Br-substituted anatase TiO2(001), with 7.0 O/nm² of the initially bare surface replaced by 2 Br per O, reaction O(surface) + 2 HBr(g) → 2 Br(surface) + H2O(g), surface unit cell of 1.28 nm² by rev-vdW-DF2//r²SCAN+rVV10 (remark: not checked against measurements; a rebuilt layer, which a real surface needn't reach; the starting surface has a lower form) → coverage-averaged reaction energy, 0 → this coverage -0.83 eV, mean reaction energy between 5.5 nm⁻² and this coverage 0.12 eV